DFT results

RuCoNiAl3 (P3m1) / HSE / electronic DOS in a window of about ±0.2 eV centered on the Fermi energy: 0.320 states/eV per atom
Be4TeO3 (P-43m) / r²SCAN / volumetric mass density: 4.210 g cm⁻³ / average nearest-neighbor distance ⟨dNN⟩: 1.863 Å / unit cell dimension a: 4.371 Å / mean bond length at the Te site for 4-fold coordination: 2.169 Å / mean bond length at the O site for 4-fold coordination: 1.819 Å